Within r²SCAN+rVV10//rev-vdW-DF2, the elementary step CH$_{2}$CH* + * → C$_{2}$H$_{2}$* + H* on tetragonal WSi$_{2}$(112) with Si termination (remark: the same calculation in rev-vdW-DF2 missed its lab check) is found to have a transition-state energy relative to the adsorbed reactant of 1.49 eV.
An F atom (in CF; bonded to C) of reacted CF2 (split into CF (on Ir and O) and F (on Ir)) on Ir(111) surface with a 1/4 ML (2×2) oxygen overlayer in fcc hollow sites (coverage 0.98 per nm²) was studied in r²SCAN+rVV10 (remark: other products may be lower), where its F–C bond length equals 1.32 Å and its z coordinate relative to the highest non-hydrogen atom of the slab without adsorbate equals 1.8 Å.
Within ωB97M-V/C-PCM//B3LYP-D4, the acid hydrolysis of the Si–F bond in SiH$_{2}$(SiH$_{3}$)–F (a cluster model of halogen-etched silicon) by H$_{3}$O⁺ in aqueous solution (3 further explicit waters, etchant at 1 mol/L, associative path) (remark: this method missed its lab check; no saddle was found, so a constrained structure stands in for it; probably too high, as the hydronium must stay beside the bond) is found to have a free energy of the Si–O bond-forming transition state TS1 relative to the isolated reactants at 25 °C of 68.1 kJ/mol.
Within DFT (r2SCAN), V_O near the a-ZrO$_{2}$/a-Al$_{2}$O$_{3}$ interface (0.5 Å into the amorphous Al2O3 from interface 2, at a site bonded to 2 Al + 1 Zr) (remark: one site in one model; shallow levels aren't counted; a nearby site is lower; a lower state of another sort isn't counted; a lower structure may be missing) is found to have a lowest-formation-energy charge state with the Fermi level at the valence band edge of amorphous ZrO$_{2}$ of 2 e and a stable charge state with the Fermi level at the conduction band minimum of a-ZrO$_{2}$ of 0.00 e.
the In(OH)$_{2}$(H$_{2}$O)-AsH$_{2}$ + Cl$_{2}$ reaction in water (In–As bond oxidation, cluster model of InAs) (3 further explicit waters, etchant at 1 mol/L, multistep oxidation) was studied in PBE0-D3(BJ)/SMD//B3LYP-D4 (remark: this method missed its lab check; includes the metal's uptake of water; the metal may hold too few waters), where its ΔG of the reactant complex vs. separated reactants (25 °C) equals -3.2 kJ/mol, its Gibbs energy of the first transition state relative to the separated reactants (In-Cl forms, As-Cl forms and Cl-Cl breaks, 25 °C) equals 10.4 kJ/mol, its Gibbs energy of the intermediate relative to the separated reactants (with the bond whole and a new group other than water on the metal after the oxidant has split, 25 °C) equals -250.2 kJ/mol, its ΔG‡ of TS2 (In–As scission with 3 H transfers, 25 °C) measured from the separated reactants equals -239.8 kJ/mol and its Gibbs free energy change from the separated reactants to the product complex at 25 °C equals -304.7 kJ/mol.
Within DFT (r2SCAN), an O atom (bonded to 2 In and 1 Zn at 1.91 to 2.10 Å) in low-density a-InGaZnO$_{4}$ (ρ = 4.75 g/cm³) (defect-free, quenched sample 8) (remark: such values missed their lab check; a learned potential made the glass) is found to have a ¹⁷O C_Q of 3.74 MHz and a quadrupolar asymmetry of 0.60.
the gas-phase reaction MoHF5 → MoF5 + H was studied in a collision-limit estimate on ωB97M(2)//PBE0-D3(BJ) (remark: not checked against measurements), where its common logarithm of an upper bound on the high-pressure-limit rate constant in s⁻¹ at 200 °C equals 4.2, its common logarithm of an upper bound on the high-pressure-limit rate constant in s⁻¹ at 300 °C equals 6.4 and its common logarithm of an upper bound on the high-pressure-limit rate constant in s⁻¹ at 400 °C equals 8.0.
wurtzite Al0.67Sc0.33N with Ca on 8.33% of the cation sites and Hf on 8.33% of the cation sites (stress-free, one quasi-random Al24Sc16Hf4Ca4N48 cell, single domain) was studied in r²SCAN+rVV10 (remark: functionals disagree widely), where its piezoelectric tensor component e33 at fixed internal coordinates equals -0.44 C/m² and its piezoelectric tensor component e33, internal-displacement contribution equals 3.65 C/m².
A V$_{\mathrm{Si}}$-V$_{\mathrm{Si}}$ pair in Si (silicon) (charge -1, spin 1/2, about Cs symmetry, nucleus: Si with 4 Si at 2.36 Å, 9.69 Å from the atom with the most spin) was studied in r²SCAN on HSE06 geometries (remark: the ground state is unsure; may not be the lowest state of this charge; may be spin-contaminated; not the lowest state that a search found), where its spin-up minus spin-down electron count in the atom's Voronoi cell equals -0.028 electrons.
Within HSE06 on r²SCAN geometries, Sb-doped ZnO (P63mc, 2.78% of Zn sites substituted, 1.2×10²¹ cm⁻³) (periodic array of neutral dopants, at the undoped r2SCAN lattice, site symmetry 3m, no spin-orbit coupling) (remark: this method missed its lab check; another form is close in energy, and other methods may prefer it) is found to have a cc component of the optical mass tensor for undoped host bands rigidly filled to the same electron density of 0.435 m₀ and an optical effective mass for E ⊥ c (pure host, rigid bands, equal electron count) of 0.453 m₀.
Within RPBE//rev-vdW-DF2, splitting of chemisorbed CH$_{3}$C(CH$_{2}$)NCH into adsorbed CH$_{3}$C(CH)NCH and a hydrogen adatom on Si-terminated CoSi$_{2}$(111) is found to have a transition-state energy relative to the adsorbed reactant of 0.65 eV.
the gas-phase conversion of SiHCl$_{3}$ to SiH$_{3}$SiCl$_{3}$ via silylation by Si$_{2}$H$_{6}$ with release of SiH$_{4}$ was studied in CCSD(T)//ωB97X-D3(BJ) (remark: not checked against measurements), where its ΔH of reaction at 298 K equals -1.6 kJ/mol.
Within hybrid DFT (HSE06), Sb on Si's site in beta-Si3N4 in P63/m (net spin 1 μB at charge 0 and 0 μB at charge -1, in a metastable form at charge -1) (remark: one charge is never the lowest (negative U)) is found to have a ΔQ (0/-1) of 2.62 amu^½ Å and a ΔR$_{max}$ between charge states 0 and -1 of 0.31 Å.
the polar Pca2₁ phase of HfO$_{2}$ with 12.5 cat.% Al and F on 6.25% of anion sites (stress-free, one quasi-random Hf28Al4O60F4 cell) was studied in DFT-LDA (remark: not checked against measurements; a more distorted form of the stress-free polar phase is lower), where its average high-frequency dielectric constant ε$_{∞}$ equals 4.84.
Within DD-r²SCAN, a C$_{\mathrm{Si}}$-F$_{\mathrm{C}}$ pair in 4H-silicon carbide in P6$_{3}$mc (in its lowest form at each charge) (remark: not checked against measurements) is found to have a minimum principal component of the elastic dipole tensor for q = 0 (positive = expansive) of -23.8 eV, a median of the three elastic dipole tensor eigenvalues for the defect with charge 0 (positive when the crystal tends to expand) of 3.5 eV and a highest principal component of the elastic dipole tensor, P$_{max}$ (charge state 0, positive for expansion of the host) of 9.8 eV.
Within B2GP-PLYP-D3(BJ)//ωB97X-D3(BJ), the gas-phase dissociative ionization e⁻ + CBr3I → CBr2I + Br⁺ + 2 e⁻ (remark: this method's mean absolute error is over its lab check's limit) is found to have a 0 K thermochemical limit for the reaction of 13.90 eV.